Simulation summary

Hf3ZrC4 in R-3m, -0.75% uniaxial strain along [0001] by AM05 → density of electronic states g(E) within roughly 0.2 eV on either side of the Fermi level 0.145 states/eV per atom
Mn6IrNiN2 in P4/mmm, tetragonal, at 5 GPa by PBEsol → density of electronic states g(E) within roughly 0.2 eV on either side of the Fermi level 1.198 states/eV per atom
Co2Pd in P-3m1, trigonal, -1.5% biaxial strain in the (0001) plane by LDA → density of electronic states g(E) within roughly 0.2 eV on either side of the Fermi level 0.864 states/eV per atom, ⟨vF⟩ 3.789 10⁵ m/s, spin polarization near the Fermi level -51.25 %, largest atomic spin magnetic moment 1.662 Bohr magnetons, energy difference ΔE with respect to the unstrained lattice 8.732 meV atom⁻¹, ⟨σ∥⟩ (tension positive) -8.227 GPa
ZrCuSi2 in P4/nmm, -2% biaxial strain in the (001) plane by LDA → density of electronic states g(E) within roughly 0.2 eV on either side of the Fermi level 0.361 states/eV per atom, energy difference ΔE with respect to the unstrained lattice 10.11 meV atom⁻¹, ⟨σ∥⟩ (tension positive) -5.756 GPa
RuCo2Si6 in P-3m1, trigonal by LAK → density of electronic states g(E) within roughly 0.2 eV on either side of the Fermi level 0.324 states/eV per atom
TiTaW2Mo4 in P4/mmm, tetragonal by r2SCAN → density of electronic states g(E) within roughly 0.2 eV on either side of the Fermi level 0.552 states/eV per atom
RhCo in R-3m, rhombohedral, +2.4% biaxial strain in the (11-20) plane by PW91 → density of electronic states g(E) within roughly 0.2 eV on either side of the Fermi level 1.552 states/eV per atom, ⟨vF⟩ 3.381 10⁵ m/s, spin polarization near the Fermi level -32.10 %, largest atomic spin magnetic moment 1.870 Bohr magnetons, energy difference ΔE with respect to the unstrained lattice 17.90 meV atom⁻¹, ⟨σ∥⟩ (tension positive) 9.058 GPa
NbSi4C5 in P3m1 by PBE+D2 → density of electronic states g(E) within roughly 0.2 eV on either side of the Fermi level 0.339 states/eV per atom
antiperovskite Sc3InN by r2SCAN → density of electronic states g(E) within roughly 0.2 eV on either side of the Fermi level 0.476 states/eV per atom, Hill shear modulus 88.15 GPa, Young's modulus (Voigt–Reuss–Hill average) 209.8 GPa, elastic stiffness constant C11 226.1 GPa, elastic stiffness constant C12 55.97 GPa, elastic stiffness constant C44 90.27 GPa
1T'-TaTe2 in C2/m, +2% uniaxial strain along [100], other dimensions held by LDA → density of electronic states g(E) within roughly 0.2 eV on either side of the Fermi level 0.361 states/eV per atom
EuZn2Ge2 in P4/nmm, tetragonal, +4.5% biaxial strain in the (110) plane by PBEsol (remark: doubtful) → density of electronic states g(E) within roughly 0.2 eV on either side of the Fermi level 0.462 states/eV per atom, spin polarization near the Fermi level 57.55 %
WFePtNi in P4mm, tetragonal by LAK → density of electronic states g(E) within roughly 0.2 eV on either side of the Fermi level 0.672 states/eV per atom, ⟨vF⟩ 3.924 10⁵ m/s, spin polarization near the Fermi level -3.31 %, largest atomic spin magnetic moment 3.284 Bohr magnetons
Pt2Sn in P6_3/mmc, hexagonal, at 20 GPa by rSCAN → density of electronic states g(E) within roughly 0.2 eV on either side of the Fermi level 0.362 states/eV per atom
MnNbGe2 in P21 by r2SCAN → density of electronic states g(E) within roughly 0.2 eV on either side of the Fermi level 0.517 states/eV per atom, spin polarization near the Fermi level -0.43 %, largest atomic spin magnetic moment 3.073 Bohr magnetons
La2Ag4MgTl in P4/mmm by r²SCAN+rVV10 → density of electronic states g(E) within roughly 0.2 eV on either side of the Fermi level 0.688 states/eV per atom
WC-type NbN, +0.5% uniaxial strain along [0001] by r2SCAN → density of electronic states g(E) within roughly 0.2 eV on either side of the Fermi level 0.081 states/eV per atom, energy difference ΔE with respect to the unstrained lattice 0.627 meV atom⁻¹, uniaxial stress (+ tensile, − compressive) 3.765 GPa
RhNiAl2 in P4/mmm, tetragonal, +2.4% uniaxial strain along [001], other dimensions held by PBE → density of electronic states g(E) within roughly 0.2 eV on either side of the Fermi level 0.436 states/eV per atom, ⟨vF⟩ 4.625 10⁵ m/s, energy difference ΔE with respect to the unstrained lattice 4.759 meV atom⁻¹, uniaxial stress (+ tensile, − compressive) 4.988 GPa
FePtNi in P3m1, trigonal, +2% biaxial strain in the (0001) plane by LDA → density of electronic states g(E) within roughly 0.2 eV on either side of the Fermi level 0.923 states/eV per atom, ⟨vF⟩ 3.734 10⁵ m/s, spin polarization near the Fermi level -58.09 %, largest atomic spin magnetic moment 2.793 Bohr magnetons, energy difference ΔE with respect to the unstrained lattice 14.58 meV atom⁻¹, ⟨σ∥⟩ (tension positive) 9.081 GPa
TaMnNiAl in F-43m, cubic, on the lattice of TaMnIrAl by LDA → density of electronic states g(E) within roughly 0.2 eV on either side of the Fermi level 0.800 states/eV per atom, ⟨vF⟩ 2.838 10⁵ m/s, largest atomic spin magnetic moment 0.000 Bohr magnetons
Pb2ZrNbO6 in P4/mmm by AM05 → density of electronic states g(E) within roughly 0.2 eV on either side of the Fermi level 0.326 states/eV per atom
Ta2Zr2CN3 in P4/mmm, at 8 GPa by r2SCAN → density of electronic states g(E) within roughly 0.2 eV on either side of the Fermi level 0.344 states/eV per atom
BaMgBiCl in P4/nmm by LDA → density of electronic states g(E) within roughly 0.2 eV on either side of the Fermi level 0.282 states/eV per atom
CoB in Pnma, orthorhombic by TPSS (remark: doubtful) → density of electronic states g(E) within roughly 0.2 eV on either side of the Fermi level 0.198 states/eV per atom
MnFe2Ni in P4/mmm, tetragonal by revPBE (remark: doubtful) → density of electronic states g(E) within roughly 0.2 eV on either side of the Fermi level 0.968 states/eV per atom, ⟨vF⟩ 3.317 10⁵ m/s, spin polarization near the Fermi level 13.52 %, largest atomic spin magnetic moment 1.728 Bohr magnetons